First-principles data

(001)-oriented CsTa(PO4)2 surface (C2/m), top layer half a plane of Cs, then O, from the bulk band edges by r2SCAN => VBM depth below vacuum 5.82 eV
paramontroseite VO2, O vacancy hopping, path: the easiest by r2SCAN+U on a learned potential's paths => migration barrier 0.30 eV